Computed values

Compound & Space group & Theory & Average of the 4 shortest interatomic distances from the Hf site [Å] \\
\hline
Ba$_{3}$SrHf$_{2}$S$_{8}$ & C2 & r²SCAN & 2.391 \\
ZnInGaHfN$_{4}$ & Pm & r²SCAN & 2.049 \\